Na3MoCl6 [P-31c], neutral Na vacancy (site 2 of 2), 40-atom cell, from the pure elements
functional: r2SCAN
defect formation energy: 3.59 eV

Zr2V3W [R-3m, No. 166], Zr_V^0 defect, 24-atom cell, from the pure elements
functional: r2SCAN
defect formation energy: 0.85 eV

Ti3AlO [Cmcm, No. 63], Vac_Ti^0 defect (15-fold site), 30-atom cell, from the pure elements
functional: HSE06
remark: doubtful: it includes the strain energy of another functional's geometry
defect formation energy: 2.30 eV

Nb6Mo5Pt [C2/m, No. 12], Mo_Nb^0 defect (next to 6 Mo, 6 Nb and 2 Pt), 24-atom cell, from the pure elements
functional: PBEsol
defect formation energy: 0.50 eV

LaY2AlC [P4/mmm], neutral C vacancy, 40-atom cell, from the pure elements
functional: HSE06
remark: doubtful: it includes the strain energy of another functional's geometry
defect formation energy: 0.94 eV

ordered Sc2S0.5Se2.5 [C2/m, No. 12], S_Se^0 defect (site 1 of 3), 30-atom cell, from the pure elements
functional: r2SCAN
defect formation energy: -0.34 eV

ordered Cd0.2Hg0.6Zn0.2S [Cm, No. 8], H_i^0 defect, 30-atom cell, from the pure elements
functional: r2SCAN
remark: doubtful
defect formation energy: 1.16 eV

TiPt6Sn [P4/mmm, No. 123], Pt_Sn^0 defect, 32-atom cell, from the pure elements
functional: PET-OMat-S (machine-learned potential)
defect formation energy: 1.26 eV

TiAu2Zn2 [Cmcm, No. 63], Vac_Zn^0 defect (14-fold site), 30-atom cell, from the pure elements
functional: r2SCAN
defect formation energy: 0.53 eV

IrNi3Si4 [R3, No. 146], Vac_Ni^0 defect, 32-atom cell, from the pure elements
functional: PBEsol
defect formation energy: 1.08 eV

Cu2InSe2S [Cc, No. 9], Vac_Se^0 defect (next to 3 Cu and 1 In), 36-atom cell, from the pure elements
functional: BEEF-vdW
remark: doubtful: it includes the strain energy of another functional's geometry
defect formation energy: 1.83 eV

Ti4CrAlN2 [P-6m2, No. 187], Vac_Al^0 defect, 32-atom cell, from the pure elements
functional: mBEEF
remark: doubtful: it includes the strain energy of another functional's geometry
defect formation energy: 3.32 eV

Mg2Au9 [P-1, No. 2], Vac_Au^0 defect (site 2 of 5), 33-atom cell, Mg-rich
functional: BLYP
remark: doubtful: it includes the strain energy of another functional's geometry
defect formation energy: -0.29 eV

Fe2CoAl4 [I4/mmm, No. 139], Co_Al^0 defect, 28-atom cell, from the pure elements
functional: PBEsol
defect formation energy: 1.48 eV

SnGe4S4Se [Cm], neutral Ge vacancy (site 1 of 4), 30-atom cell, from the pure elements
functional: rVV10
defect formation energy: 0.80 eV

epsilon-Fe3C, Vac_C^0 defect, 24-atom cell, C-rich
functional: r2SCAN
defect formation energy: 0.34 eV